Computed values

At the transition-state theory on HSE06-D3(BJ)//r²SCAN+rVV10 level, the etch step (*N)2(*NH)SiH + HF(g) + H2O(g) → (*N)2(*NH)SiF + H2(g) + H2O(g) (HF replacing H, with H2O as the proton's relay) on NH2/NH-terminated β-Si3N4(0001) (6.0 NH2/nm², 6.0 NH/nm²) (1.50 nm² slab model) (remark: r2SCAN+rVV10 missed its lab check on barriers; a higher saddle may lie on the way) shows a log10 of the rate constant in s⁻¹ for passage from the adsorbed state through the TS at 25 °C of -21.6, a log10 of the rate constant in s⁻¹ for passage from the adsorbed state through the TS at 250 °C of -7.0 and a log10 of the rate constant in s⁻¹ for passage from the adsorbed state through the TS at 600 °C of 0.9.
At the transition-state theory on RPBE//r²SCAN+rVV10 level, the reaction SiCl2(g) → SiCl2* (addition to dangling bonds; the Si atom bridges the two sites) at the two atoms of one dimer (bare Si and bare Si) on otherwise Cl-covered Si(001)-2×1 (2.36 nm² cell) (remark: r2SCAN+rVV10 missed its lab check on barriers; a barrierless path may exist; a lower path may exist; the saddle may be that of another motion) shows a common logarithm of the rate constant in s⁻¹ for the adsorbed reactant to cross the barrier at 400 °C of 11.9, a common logarithm of the rate constant in s⁻¹ for the adsorbed reactant to cross the barrier at 600 °C of 12.2, a common logarithm of the rate constant in s⁻¹ for the adsorbed reactant to cross the barrier at 800 °C of 12.3 and a common logarithm of the rate constant in s⁻¹ for the adsorbed reactant to cross the barrier at 1000 °C of 12.4.
According to transition-state theory on r²SCAN+rVV10, the reaction O-H* + SiH3(NiPr2) → O-SiH3* + HNiPr2 (first ligand exchange) on OH-covered a-SiO2 with 4.1 OH nm⁻² (lateral cell area of 1.45 nm²) (remark: this method missed its lab check on barriers; one patch of a glass that a learned potential made; the products lie above the transition state; the reference surface relaxed to a lower form) has a common logarithm of the rate constant in s⁻¹ for the adsorbed reactant to cross the barrier at 100 °C of 8.2, a common logarithm of the rate constant in s⁻¹ for the adsorbed reactant to cross the barrier at 200 °C of 9.0, a common logarithm of the rate constant in s⁻¹ for the adsorbed reactant to cross the barrier at 300 °C of 9.6 and a common logarithm of the rate constant in s⁻¹ for the adsorbed reactant to cross the barrier at 400 °C of 9.9.
According to transition-state theory on RPBE//r²SCAN+rVV10, the reaction BH3(g) → BH2* + H* (dissociative adsorption) at the two atoms of one dimer (bare Ge and bare Ge) on clean, fully strained Si0.5Ge0.5(001)-2×1, lattice-matched in plane to Si (strain −2.0%) (lateral cell area of 2.36 nm²) (remark: r2SCAN+rVV10 missed its lab check on barriers; one random arrangement of the alloy) has a common logarithm of the rate constant in s⁻¹ for the adsorbed reactant to cross the barrier at 400 °C of 11.7, a common logarithm of the rate constant in s⁻¹ for the adsorbed reactant to cross the barrier at 600 °C of 12.1, a common logarithm of the rate constant in s⁻¹ for the adsorbed reactant to cross the barrier at 800 °C of 12.3 and a common logarithm of the rate constant in s⁻¹ for the adsorbed reactant to cross the barrier at 1000 °C of 12.4.
According to transition-state theory on HSE06-D3(BJ)//r²SCAN+rVV10, the reaction Si2H6(g) → Si2H5* + H* (dissociative adsorption) at the two atoms of one dimer (bare Si and bare Si) on clean Si(001)-2×1, with one P atom just under the site (2.36 nm² cell) (remark: r2SCAN+rVV10 missed its lab check on barriers; its electronic state is in doubt) has a common logarithm of the rate constant in s⁻¹ for the adsorbed reactant to cross the barrier at 800 °C of 10.7 and a common logarithm of the rate constant in s⁻¹ for the adsorbed reactant to cross the barrier at 1000 °C of 11.0.
At the transition-state theory on HSE06-D3(BJ)//r²SCAN+rVV10 level, the reaction O-H* + ZrCp(NMe2)3 → O-Zr(C5H5)(NMe2)2* + HNMe2 (first ligand exchange) on OH-covered wurtzite ZnO(0001) with 5.6 bridging OH groups per nm² (lateral cell area of 1.08 nm²) (remark: r2SCAN+rVV10 missed its lab check on barriers; other bonds change too; the polar slab has an unscreened field) shows a common logarithm of the rate constant in s⁻¹ for the adsorbed reactant to cross the barrier at 100 °C of 9.1, a common logarithm of the rate constant in s⁻¹ for the adsorbed reactant to cross the barrier at 200 °C of 9.9, a common logarithm of the rate constant in s⁻¹ for the adsorbed reactant to cross the barrier at 300 °C of 10.4 and a common logarithm of the rate constant in s⁻¹ for the adsorbed reactant to cross the barrier at 400 °C of 10.7.
According to transition-state theory on rev-vdW-DF2//r²SCAN+rVV10, the reaction NMe2* + H* → HNMe2 (ligand's removal by adsorbed hydrogen; following HNMe2 → NMe2* + H*) on clean (110) surface of Mo (lateral cell area of 1.12 nm²) (remark: not checked against measurements; the products lie above the transition state) has a log10 of k in 1/s for the activated step at a temperature of 100 °C of -8.6, a log10 of k in 1/s for the activated step at a temperature of 200 °C of -3.9, a log10 of k in 1/s for the activated step at a temperature of 300 °C of -0.9 and a log10 of k in 1/s for the activated step at a temperature of 400 °C of 1.3.
According to transition-state theory on r²SCAN+rVV10, the etch step (*C)3Si(OH) + HF(g) + H2O(g) → (*C)3SiF + H2O(g) + H2O(g) (HF replacing OH, with H2O as the proton's relay) on 4H-SiC(0001) with a monolayer of OH (one on each top-layer Si) (0.98 nm² slab model) (remark: this method missed its lab check on barriers; on the hexagonally stacked one of this polytype's two terraces) has a log10 of the rate constant in s⁻¹ for passage from the adsorbed state through the TS at 25 °C of -14.8, a log10 of the rate constant in s⁻¹ for passage from the adsorbed state through the TS at 250 °C of -3.9 and a log10 of the rate constant in s⁻¹ for passage from the adsorbed state through the TS at 600 °C of 1.8.